Computed values

When amorphous Zr0.51Al0.28Si0.21 alloy is calculated with DFT-r2SCAN (remark: a learned potential made the glass; this method failed its lab check), the total thermal conductivity (600 K) is 7.48 W/(m K).

We ran DFT-r2SCAN on amorphous W0.67B0.33 alloy (remark: a learned potential made the glass; this method failed its lab check) and found that its total thermal conductivity (100 K) is 1.97 W/(m K), its total thermal conductivity (150 K) is 2.78 W/(m K), its total thermal conductivity (200 K) is 3.54 W/(m K), its total thermal conductivity (250 K) is 4.27 W/(m K), its total thermal conductivity (400 K) is 6.47 W/(m K) and its total thermal conductivity (500 K) is 7.97 W/(m K).

We ran DFT-r2SCAN on amorphous Ti0.7Zr0.22Cu0.08 alloy (remark: a learned potential made the glass; this method failed its lab check) and found that its total thermal conductivity (100 K) is 1.87 W/(m K), its total thermal conductivity (150 K) is 2.63 W/(m K), its total thermal conductivity (200 K) is 3.33 W/(m K), its total thermal conductivity (250 K) is 4.03 W/(m K), its total thermal conductivity (400 K) is 6.10 W/(m K) and its total thermal conductivity (500 K) is 7.51 W/(m K).

We ran DFT-r2SCAN on amorphous Zr72Ni22Mo6 (remark: a learned potential made the glass; this method failed its lab check) and found that its total thermal conductivity (100 K) is 2.10 W/(m K), its total thermal conductivity (150 K) is 2.96 W/(m K), its total thermal conductivity (200 K) is 3.80 W/(m K), its total thermal conductivity (250 K) is 4.62 W/(m K), its total thermal conductivity (400 K) is 7.09 W/(m K) and its total thermal conductivity (500 K) is 8.75 W/(m K).